AlIn2PSb2 in I-4m2 | GGA-PBEsol | elastic Debye temperature 247.3 K
CdMgO5Zn3 in R3m | GGA-PBEsol | elastic Debye temperature 352.0 K
Mo2CuRuNi2Ga2 in C222 | r²SCAN | elastic Debye temperature 323.6 K
As6Ga4In3N in Cm | GGA-PBEsol | elastic Debye temperature 296.4 K